First-principles data

compound	symmetry	theory	result
MgGa5	Cmmm	r²SCAN	interband ε_2 at 0.5 eV 142; interband ε_2 at 0.75 eV 144; interband ε_2 at 1 eV 130; interband ε_2 at 1.25 eV 83; interband ε_2 at 1.5 eV 51; interband ε_2 at 2 eV 20
NiRh4Pt3	I4/mmm, no. 139	r²SCAN	interband ε_2 at 3 eV 14; interband ε_2 at 5 eV 4.6
KTi3Bi5	P6/mmm	r²SCAN+rVV10	interband ε_2 at 3 eV 10; interband ε_2 at 5 eV 8.8
Zr8Co2C	C2/m, no. 12	r²SCAN	interband ε_2 at 0.5 eV 88; interband ε_2 at 0.75 eV 59; interband ε_2 at 1 eV 40; interband ε_2 at 1.25 eV 32; interband ε_2 at 1.5 eV 28; interband ε_2 at 2 eV 21
Mg2Cu	Fddd, no. 70	r²SCAN	interband ε_2 at 3 eV 4.5; interband ε_2 at 5 eV 2.0
Y2RhSi3	P6/mmm, no. 191	r²SCAN	interband ε_2 at 3 eV 13; interband ε_2 at 5 eV 8.8
ZrPd6Pt	P4/mmm, no. 123	r²SCAN	interband ε_2 at 3 eV 17; interband ε_2 at 5 eV 6.9
SrMgNi	Immm, no. 71	r²SCAN	interband ε_2 at 0.5 eV 30; interband ε_2 at 0.75 eV 41; interband ε_2 at 1 eV 32; interband ε_2 at 1.25 eV 28; interband ε_2 at 1.5 eV 22; interband ε_2 at 2 eV 15